formula  space group  case  theory  remark  σ_uniaxial (tensile > 0) [GPa]
Sb2PTe3  Cm  ε_[001] = +0.5%, uniaxial  SevenNet-0+D3(BJ) (machine-learned potential)  doubtful: the cells may differ in a second way, such as a distortion that only some of them made, so their differences needn't come from the stated change  -0.206
Ti4VIn3  I4/mmm  ε_[100] = +2%, uniaxial  PET-OMAD-S (machine-learned potential)  -  0.563
ZnSnP14  Pnma  ε_[010] = -3%, uniaxial  PBEsol  -  -5.217
Ac2HfN2S2  I4/mmm  +3% uniaxial strain along [001]  SevenNet-l3i5+D3(BJ) (machine-learned potential)  -  6.154
B2 CoFe  Pm-3m  +1.6% uniaxial strain along [001]  r2SCAN  -  3.220
FeCo3Al2  P4/mmm  ε_[001] = -0.5%, uniaxial  PBEsol  -  -0.989
manganese diboride  P6/mmm  ε_[0001] = +2.4%, uniaxial  PBEsol  -  6.725
IrSn4  Ccce  ε_[001] = +1%, uniaxial  r2SCAN  -  1.304
L21 MnCo2Sn  -  ε_[110] = +2%, uniaxial  r2SCAN  -  4.689
KNbS3  Amm2  ε_[001] = -1.2%, uniaxial  PBEsol  -  -0.444
YbPt5  P6/mmm  ε_[0001] = +2.4%, uniaxial  PBEsol  -  7.842
TiCo  Pm-3m  uniaxial ε_[111] = -3.6%, ε⊥ = 0  PBEsol  -  -11.18